DFT results

r2SCAN meta-GGA run on glassy InGaZnO4, H atom (neighbours Ga at 1.54 Å (which has 3 O); nearest O at 2.39 and 2.78 Å) at an O vacancy holding one H (charge -1; as H on metal; the missing O was bonded to 1 In and 2 Ga; nearest metals Ga at 1.5 Å, Zn at 1.6 Å, Zn at 2.3 Å, Ga at 2.5 Å and Ga at 3.0 Å) (remark: such values missed their lab check, which had only other elements; a learned potential made the glass; metals trap two of the electrons, and in HSE06 such forms are almost never as stable as charge +1) finished: ²H quadrupole coupling constant C_Q = 0.077 MHz, electric field gradient asymmetry parameter = 0.08